1. SrCoSb2S5 (P2_1/m): r²SCAN maximum on-site magnetic moment 2.30 μ_B, magnetization 0.00 T, FM stabilisation energy against the most favourable competing order -52 meV per magnetic atom
2. Mn2GaAl(AsO4)4 (C2): HSE (remark: the magnetic order is undecided) maximum on-site magnetic moment 3.20 μ_B, magnetization 0.25 T, FM stabilisation energy against the most favourable competing order 0.0 meV per magnetic atom